First-principles data

BaLaHfIrS6 (P21) was studied in HSEsol, where its E_form equals -1.7 eV atom⁻¹.

Within HSE06, CuBe2BSe4 (I-42m) is found to have an E_form of -0.6 eV atom⁻¹.